Computed values

| formula | space group | functional | remark | site magnetic moment (max.) [μ_B] | net magnetization [T] | absolute spin polarisation at the Fermi level [%] | energy change from FM to the most stable non-FM ordering [meV per magnetic atom] |
|---|---|---|---|---|---|---|---|
| MnTa<sub>4</sub>C<sub>2</sub>S<sub>4</sub> | No. 166 | r²SCAN+rVV10 | the magnetic order is undecided | 3.88 | 0.00 | 0.00 | -1 |